First-principles data

Si(111), with one H on each top Si atom, after replacing 0.9 H per nm² by F, reaction H(surface) + 1/2 F2(g) → F(surface) + 1/2 H2(g), 1.15 nm² cell; r²SCAN+rVV10 (remark: this method missed its lab check on metals); mean differential reaction energy over the range from zero to this coverage: -3.84 eV
initially unpassivated aluminum (110) surface with nitrogen adsorbed to an areal density of 13.3 atoms/nm², reaction 1/2 N2(g) → N(surface), periodic surface cell, 0.90 nm² in area; RPBE//r²SCAN+rVV10 (remark: r2SCAN+rVV10 missed its lab check; a rebuilt layer, which a real surface needn't reach); mean differential reaction energy over the range from zero to this coverage: -1.63 eV; ΔEr averaged over the coverage interval starting at 8.9 nm⁻² and ending at this coverage: -2.13 eV